Calculated properties

- hydroxylated hexagonal La2O3(0001), with 10.0 OH per nm², surface O atom (bonded to 3 La, and to Al of the adsorbate; 0.8 Å below the adsorbate-free surface's top heavy atom) beside the adsorbed product of the step O-AlEt2* + H2O → O-AlEt(OH)* + C2H6 (earlier: AlEt3 monomer binds at O-H and loses Et as C2H6), coverage 0.83 per nm²: r2SCAN ΔSCF on r2SCAN+rVV10 geometries (remark: its lab check passed, but had no case like this; one of several forms of this termination; the surface is metastable, as it has a lower form; the substrate's O line converged slowly; the product may have lower forms) O 1s initial-state shift vs. the substrate line 0.14 eV